## Zr2Te3 [P-31c, #163], (11-22) slab
DFT (r2SCAN) results
surface energy γ: 0.49 J/m^2

## ordered PdIn0.5Al0.5 [P4/mmm, #123], (103) slab
DFT (PBEsol) results
surface energy γ: 1.30 J/m^2

## MnSrTeO6 [P312, #149], (10-11) slab
DFT (r2SCAN) results
remark: may be polar
surface energy γ: 1.05 J/m^2

## Ga2Cu2Te3Se [C2, #5], (101) slab
r²SCAN+rVV10 results
surface energy γ: 0.53 J/m^2

## AlCdSbTe [R3m, #160], (01-15) slab
DFT (r2SCAN) results
remark: may be polar
surface energy γ: 0.56 J/m^2

## Pm2O3 [Ia-3], (110) surface
r²SCAN+rVV10 results
surface energy γ: 1.36 J/m^2

## GaV5C2 [Immm, #71], (001) slab
DFT (r2SCAN) results
surface energy γ: 2.43 J/m^2

## InAgTi4 [Cmmm, #65], (010) slab
DFT (r2SCAN) results
surface energy γ: 1.63 J/m^2

## InNaSe2 [R-3m, #166], (10-14) slab
r²SCAN+rVV10 results
surface energy γ: 0.39 J/m^2

## kyawthuite (bismuth antimonate) [C2/c, #15], (111) slab
r²SCAN+rVV10 results
surface energy γ: 1.16 J/m^2

## Nb2Sr3O8 [R-3, #148], (11-23) slab
r²SCAN+rVV10 results
surface energy γ: 0.84 J/m^2

## TiPdF6 [R-3, #148], (2-1-16) slab
DFT (r2SCAN) results
surface energy γ: 0.58 J/m^2